{"formula": "Ge(001)/MnSi interface", "xc": "r²SCAN with HSE06 band edges", "barrier height Φ_Bn [eV]": 0.515, "barrier height Φ_Bp [eV]": 0.138}
{"formula": "cubic YB6(110) on orthorhombic K2S3(100)", "xc": "r²SCAN+rVV10 with HSE06 band edges", "remark": "this method failed a lab check: a barrier's change between two metals on one substrate", "barrier height Φ_Bn [eV]": 0.283, "barrier height Φ_Bp [eV]": 2.08}